First-principles data

orthorhombic Sc<sub>5</sub>Ge<sub>4</sub> (Pnma, No. 62)
functional: DFT-r2SCAN
theoretical E<sub>gap</sub>: 0.00 eV

rhombohedral ordered PbHf<sub>0.8</sub>Zr<sub>0.2</sub>O<sub>3</sub> (R3m, No. 160)
functional: DFT-HSE06
theoretical E<sub>gap</sub>: 4.14 eV

Ca4Bi2Se (Fd-3m)
functional: DFT-r2SCAN
theoretical E<sub>gap</sub>: 0.58 eV

triclinic In<sub>2</sub>BeMg<sub>5</sub>Li<sub>2</sub>Te<sub>10</sub> (P1, No. 1)
functional: DFT-HSE06
theoretical E<sub>gap</sub>: 2.66 eV

cubic Ga<sub>3</sub>NaTe<sub>5</sub> (P2<sub>1</sub>3, No. 198)
functional: DFT-HSE06
theoretical E<sub>gap</sub>: 1.71 eV

monoclinic Hf<sub>8</sub>Ba<sub>16</sub>S<sub>35</sub> (C2, No. 5)
functional: r2SCAN+rVV10
theoretical E<sub>gap</sub>: 0.63 eV

tetragonal Ga<sub>8</sub>CuLi<sub>7</sub>S<sub>16</sub> (P-4, No. 81)
functional: DFT-HSE06
theoretical E<sub>gap</sub>: 3.49 eV

cubic Cu<sub>7</sub>S<sub>4</sub> (P-43m, No. 215)
functional: DFT-r2SCAN
theoretical E<sub>gap</sub>: 0.00 eV
lab value: Cu1.75S (alloy, orthorhombic anilite, Pnma): optical gap = 2.02 eV (direct-gap extrapolation, thermally evaporated film, Tauc plot)

monoclinic Rb<sub>2</sub>GeS<sub>3</sub> (C2/m, No. 12)
functional: DFT-HSE06
theoretical E<sub>gap</sub>: 3.39 eV

tetragonal Al<sub>8</sub>Hg<sub>6</sub>PbTe<sub>20</sub> (I-4, No. 82)
functional: DFT-HSE06
theoretical E<sub>gap</sub>: 0.80 eV

monoclinic Cu<sub>3</sub>AsSe<sub>2</sub>S<sub>2</sub> (C2, No. 5)
functional: DFT-HSE06
theoretical E<sub>gap</sub>: 0.77 eV

triclinic N<sub>3</sub>H<sub>12</sub>CsSn<sub>4</sub>F<sub>12</sub> (P1, No. 1)
functional: DFT-HSE06
theoretical E<sub>gap</sub>: 4.33 eV